DFT results

Task: estimate the detailed balance with unit sticking on r2SCAN+rVV10//rev-vdW-DF2 result for CH3F adsorbed on Si-terminated ZrSi2(021) (axes c < a < b) (remark: the same calculation in rev-vdW-DF2 missed its lab check on binding energies).
Answer: log10(k_des/s⁻¹) at 200 °C 11.6, log10(k_des/s⁻¹) at 300 °C 12.0 and log10(k_des/s⁻¹) at 400 °C 12.4

Q: What does rev-vdW-DF2 give for the reaction Ru(Me-amd)2(CO)2* → Ru(Me-amd)2(CO)* + CO* on Ru(0001) precovered with 3.8 NH per nm² (1.59 nm² cell, Me-amd: N,N'-dimethylacetamidinate)?
A: The stretched Ru-C bond length in the TS geometry (bond breaking) is 2.61 Å, the ν‡ (magnitude of the imaginary frequency, fixed slab) is 230 cm^-1, the transition-state net Bader charge of the adsorbate is -1.15 e and the change in forward activation energy on including zero-point energy is -0.04 eV.

Task: estimate the ωB97M-V/SMD//B3LYP-D4 result for rupture of the Si–O linkage of Si(OH)F2-OSi(OH)3 (a molecular model of SiO2) on attack by HF together with HCl in water (3 further explicit waters, etchant at 1 mol/L, its parts already together, associative path) (remark: this method missed its lab check).
Answer: electronic energy change from the isolated reactants to the product complex -59.9 kJ mol⁻¹

Q: What does HSE06 give for a Mn interstitial in zircon-type hafnium orthosilicate (remark: a lower state may be missing; less sure for a partly filled d or f shell; the host's gap may be too narrow; this method missed its lab check)?
A: The (+1/0) charge transition level above the VBM is 5.86 eV and the (+1/0) charge transition level below the CBM is 1.39 eV.